Computed values

r2SCAN+D3(BJ)-ATM predicts that Ga substituting for Si (site 2 of 2) in Ti2Si2MoC5 [R3m] (1 in 8) has a density of states within about 0.4 eV of the Fermi level of 0.307 states/eV per atom.